{"compound": "Ir4Zn5", "space_group": "I4/mmm, No. 139", "method": "r²SCAN", "mean Bader basin volume (Ir) [Å³]": 17.1, "mean Bader basin volume (Zn) [Å³]": 11.0}
{"compound": "Rb2BiInTe4", "space_group": "I-42m, No. 121", "method": "r2SCAN+rVV10", "mean Bader basin volume (Rb) [Å³]": 27.8, "mean Bader basin volume (Bi) [Å³]": 31.1, "mean Bader basin volume (In) [Å³]": 23.4, "mean Bader basin volume (Te) [Å³]": 46.9}
{"compound": "SrCaAs2O7", "space_group": "P-1, No. 2", "method": "r²SCAN", "mean Bader basin volume (Sr) [Å³]": 17.2, "mean Bader basin volume (Ca) [Å³]": 11.9, "mean Bader basin volume (As) [Å³]": 7.7, "mean Bader basin volume (O) [Å³]": 15.7}
{"compound": "Cs3RbTl2H6", "space_group": "P-3m1, No. 164", "method": "r2SCAN+rVV10", "mean Bader basin volume (Cs) [Å³]": 39.8, "mean Bader basin volume (Rb) [Å³]": 27.3, "mean Bader basin volume (Tl) [Å³]": 38.2, "mean Bader basin volume (H) [Å³]": 13.6}
{"compound": "Hf3Zr3In2", "space_group": "Pmmm, No. 47", "method": "r²SCAN", "mean Bader basin volume (Hf) [Å³]": 20.9, "mean Bader basin volume (Zr) [Å³]": 19.3, "mean Bader basin volume (In) [Å³]": 27.3}
{"compound": "Ag5ZnIn", "space_group": "P4/mmm", "method": "r²SCAN", "mean Bader basin volume (Ag) [Å³]": 19.4, "mean Bader basin volume (Zn) [Å³]": 13.4, "mean Bader basin volume (In) [Å³]": 18.7}
{"compound": "SrHfS3", "space_group": "C2/m, No. 12", "method": "r²SCAN", "mean Bader basin volume (Sr) [Å³]": 18.4, "mean Bader basin volume (Hf) [Å³]": 12.5, "mean Bader basin volume (S) [Å³]": 30.1}
{"compound": "Fr3MgH5", "space_group": "I4/mcm, No. 140", "method": "r2SCAN+rVV10", "mean Bader basin volume (Fr) [Å³]": 43.0, "mean Bader basin volume (Mg) [Å³]": 7.1, "mean Bader basin volume (H) [Å³]": 17.7}